Simulation summary

At the DFT (PBE) level, monoclinic CoNi<sub>3</sub>Si<sub>4</sub>Ti<sub>4</sub> (space group Pm) (+2% biaxial strain in (001), no Poisson relaxation) shows a nearest-neighbor distance averaged over all atoms of 2.425 Å, a minimum distance from Si to its nearest neighbors of 2.309 Å and a longest Si bond length in the first coordination shell of 2.690 Å.
At the DFT (PBE) level, trigonal HfN<sub>2</sub>Nb (space group P3m1) (lattice parameters set to TaNbN<sub>2</sub> values) shows a nearest-neighbor distance averaged over all atoms of 2.019 Å and an avg. NN distance at the Hf site (4 neighbors) of 2.081 Å.
At the DFT (PBE) level, TiCrCN (space group R3m) (on the lattice of TiMoCN) shows a nearest-neighbor distance averaged over all atoms of 2.098 Å and an avg. NN distance at the Cr site (6 neighbors) of 2.153 Å.
At the DFT (PBEsol) level, HfTa2Nb3C6 (space group Cm) (+3% biaxial strain in the (100) plane, other dimensions held) shows a nearest-neighbor distance averaged over all atoms of 2.261 Å, a minimum distance from Ta to its nearest neighbors of 2.245 Å and a longest Ta bond length in the first coordination shell of 2.289 Å.
According to DFT (r2SCAN), rhombohedral divanadium nitride (space group R-3m) (lattice parameters set to Mo<sub>2</sub>N values) has a nearest-neighbor distance averaged over all atoms of 2.051 Å and an avg. NN distance at the V site (3 neighbors) of 2.051 Å.
According to DFT (PBEsol), monoclinic zinc metaphosphate (space group Cc) (+2% [100] uniaxial strain, lateral dimensions fixed) has a nearest-neighbor distance averaged over all atoms of 1.565 Å, a minimum distance from O to its nearest neighbors of 1.490 Å and a longest O bond length in the first coordination shell of 1.616 Å.
According to DFT (PBE), orthorhombic O<sub>4</sub>TaV (space group Cmmm) (+1% biaxial strain in (100), no Poisson relaxation) has a nearest-neighbor distance averaged over all atoms of 2.009 Å, a minimum distance from V to its nearest neighbors of 2.016 Å and a longest V bond length in the first coordination shell of 2.089 Å.
At the rev-vdW-DF2 level, hexagonal MoS<sub>4</sub>Sn (space group P-6m2) (+2.4% biaxial strain in (0001), no Poisson relaxation) shows a nearest-neighbor distance averaged over all atoms of 2.539 Å, a minimum distance from Sn to its nearest neighbors of 2.586 Å and a longest Sn bond length in the first coordination shell of 2.586 Å.
According to DFT (LDA), monoclinic Co<sub>3</sub>Ni<sub>2</sub>Si<sub>10</sub> (space group C2/m) (+0.75% [010]/[001] shear strain) has a nearest-neighbor distance averaged over all atoms of 2.277 Å, a minimum distance from Co to its nearest neighbors of 2.262 Å and a longest Co bond length in the first coordination shell of 2.310 Å.
At the DFT (LDA) level, orthorhombic Ag<sub>3</sub>Au (space group Cmmm) (+3.6% [010]/[100] shear strain) shows a nearest-neighbor distance averaged over all atoms of 2.805 Å, a minimum distance from Au to its nearest neighbors of 2.805 Å and a longest Au bond length in the first coordination shell of 2.877 Å.
According to DFT (PBE), trigonal Al<sub>2</sub>BN<sub>4</sub>Sc (space group P3m1) (lattice parameters set to GaAl<sub>2</sub>BN<sub>4</sub> values) has a nearest-neighbor distance averaged over all atoms of 1.764 Å and an avg. NN distance at the Sc site (4 neighbors) of 1.984 Å.
At the DFT (PBE) level, RuNiZnSn (space group P4mm) (on the lattice of FeNiZnSn) shows a nearest-neighbor distance averaged over all atoms of 2.629 Å and an avg. NN distance at the Ru site (13 neighbors) of 2.817 Å.